DFT results

Q: What does GGA-PBEsol give for orthorhombic Sr₂PtO₄ [No. 65]?
A: The computed min. direct gap is 1.041 eV.

Task: estimate the GGA-PBEsol result for rhombohedral MgInAlO₄ [No. 160] (uniaxial strain ε = +2% along [0001]).
Answer: computed min. direct gap 2.752 eV

Q: What does r2SCAN0 give for tetragonal MgCd₂S₂Se [No. 119]?
A: The computed min. direct gap is 3.344 eV.

Q: What does PBEsol+D3 give for orthorhombic ordered Mg₀.₇₅Cd₀.₂₅O [No. 65]?
A: The computed min. direct gap is 2.535 eV.